Ba27O26(O2) (I4/mmm, No. 139) by r²SCAN -> Eb (hydrogenic donor) 3.5 meV, effective Bohr radius of a hydrogenic donor 34.1 angstrom, static dielectric constant for point-charge screening 61.0